First-principles data

Within DFT (r2SCAN), RuIrZnSn (F-43m) is found to have an interband imaginary permittivity ε″ at 3 eV of 9.0 and an interband imaginary permittivity ε″ at 5 eV of 5.7.
Within DFT (r2SCAN), SnSr (Cmcm, orthorhombic) is found to have an interband imaginary permittivity ε″ at 3 eV of 14 and an interband imaginary permittivity ε″ at 5 eV of 5.5.
Within DFT (r2SCAN), IrLa3Zn3 (C2/m, monoclinic) is found to have an interband imaginary permittivity ε″ at 3 eV of 11 and an interband imaginary permittivity ε″ at 5 eV of 5.7.
GaGeSr (P3m1, trigonal) was studied in DFT (r2SCAN), where its interband imaginary permittivity ε″ at 3 eV equals 13 and its interband imaginary permittivity ε″ at 5 eV equals 7.1.
CoCuHfTi (F-43m, cubic) was studied in DFT (r2SCAN), where its interband imaginary permittivity ε″ at 3 eV equals 12 and its interband imaginary permittivity ε″ at 5 eV equals 12.
ordered Cu3In0.5Ga0.5 (Pmm2, orthorhombic) was studied in DFT (r2SCAN), where its interband imaginary permittivity ε″ at 3 eV equals 14 and its interband imaginary permittivity ε″ at 5 eV equals 6.5.
Within r²SCAN+rVV10, CuPtTe4 (P2/m, monoclinic) is found to have an interband imaginary permittivity ε″ at 3 eV of 9.0 and an interband imaginary permittivity ε″ at 5 eV of 7.9.
TiBiSb (Ima2) was studied in DFT (r2SCAN), where its interband imaginary permittivity ε″ at 3 eV equals 29 and its interband imaginary permittivity ε″ at 5 eV equals 10.